| compound | space group | system | theory | remark | ΔEf [eV] |
|---|---|---|---|---|---|
| HgZn2SeTe2 | P1 | neutral V_Te defect (site 1 of 4), pure-element reservoirs, 24-atom supercell | PET-OMat-S (machine-learned potential) | - | 1.44 |
| Cd7Se6Te | R3m | neutral V_Se defect (site 6 of 6), pure-element reservoirs, 42-atom supercell | DFT (PBEsol) | - | 2.74 |
| Ti3Mo2Ni | P4/mmm | neutral Ni vacancy, 24-atom cell, from the pure elements | DFT (PBEsol) | - | 2.32 |
| InGa5AsSb5 | P2 | neutral As_Sb defect (site 2 of 3), pure-element reservoirs, 24-atom supercell | MACE-MPA-0 (machine-learned potential) | - | -0.15 |
| InAl6Sb7 | R3m | neutral Al vacancy (site 6 of 6), 42-atom cell, from the pure elements | r2SCAN meta-GGA | - | 3.04 |
| K3NaP2O6F2 | P-3m1 | neutral P_i defect, pure-element reservoirs, 42-atom supercell | HSE06 hybrid DFT | - | 4.54 |
| Mg2Pd4In3 | P-3m1 | neutral In vacancy (14-fold site), 36-atom cell, from the pure elements | r2SCAN-L | doubtful: it includes the strain energy of another functional's geometry | 0.26 |
| Ge5Si4C | Cm | neutral Si vacancy (site 3 of 4), 30-atom cell, from the pure elements | DFT (PBEsol) | - | 0.65 |
| RuAl12 | Im-3 | neutral Ru_Al defect, supercell of 26 atoms, under aluminum-rich conditions | r2SCAN+rVV10+SOC | doubtful: it includes the strain energy of another functional's geometry | 1.48 |
| Sn2S3 | - | neutral S vacancy (4-fold site) in a sheet, 30-atom cell, S-rich | HSE06 hybrid DFT | - | 1.83 |
| Ru2NiB2 | P4/mbm | neutral H_i defect, pure-element reservoirs, 40-atom supercell | SG4 | doubtful: it includes the strain energy of another functional's geometry | 0.35 |
| Pd6CuIn5 | C2/m | neutral Cu_In defect (site 1 of 3), pure-element reservoirs, 24-atom supercell | r2SCAN meta-GGA | doubtful | 0.87 |